DFT results

| Crystal | Symmetry | Functional | Result |
|---|---|---|---|
| TaNi₁₂Sn₃ | P4/mmm, #123 | r2SCAN | g(EF) 0.22 per eV per atom |
| V₉W₄ | R3̄m, #166 | r2SCAN | average Bader volume of V 11.6 Å^3; average Bader volume of W 19.9 Å^3 |
| NbNi2Pt8 | C2/m | r2SCAN | site-resolved magnetic moment (Nb) -0.07 μB; site-resolved magnetic moment (Ni) 0.97 μB |
| ordered Pd₃Sn₀.₇₅Si₀.₂₅ | P4/mmm, #123 | r2SCAN | silicon electric field gradient (Vzz) -0.56 ×10²¹ V/m²; silicon electric field gradient (EFG) asymmetry parameter 0.00 |
| BaAg2GeSe2S2 | C2 | r2SCAN+rVV10 | calculated minimum direct energy gap 1.07 eV |
| Ir₄Si₅ | P2₁/m, #11 | r2SCAN | plasma frequency 3.53 eV; root mean square (RMS) electron velocity on the Fermi surface 7.10 ×10⁵ m/s; figure of merit ρ0λ 29.1 ×10⁻¹⁶ Ω m²; ωp,min 2.10 eV; maximum Drude plasma frequency 5.06 eV; resistivity scaling figure of merit ρλ for the best axis 14.6 ×10⁻¹⁶ Ω m² |
| La₄SbAs₂P | P2/m, #10 | r2SCAN+rVV10 | colour parameter L* 63; CIELAB a* 5; b* (CIELAB color) -5; C* value in CIELAB color space 7 |
| Hf₃Ga₂Al₄ | C2/m, #12 | r2SCAN | density of states at the Fermi energy including spin-orbit interaction 0.23 per eV per atom |